DFT results

Calculations on LuSc3Ga2Al2O12 (R3) (+2.4% [0001] uniaxial strain) with SevenNet-0 (machine-learned potential) (remark: without LO-TO splitting) yield a highest optical phonon frequency at Γ of 688 cm^-1.
With PET-OMat-S (machine-learned potential), we obtain for ordered InP0.6As0.4 (R3m) (remark: without LO-TO splitting) a highest optical phonon frequency at Γ of 308 cm^-1.
With PBEsol, we obtain for Ga2InSb3 (P3m1) a G_VRH of 26.11 GPa, an isotropic Young's modulus in the Voigt–Reuss–Hill (VRH) scheme of 66.54 GPa, an elastic stiffness coefficient c11 of 86.77 GPa, an elastic stiffness coefficient c12 of 31.45 GPa, an elastic stiffness coefficient c13 of 27.22 GPa and an elastic stiffness coefficient c33 of 96.43 GPa.
With PBE, we obtain for Li2BiNbO6 (R-3) a m_e* of 0.74 m_0.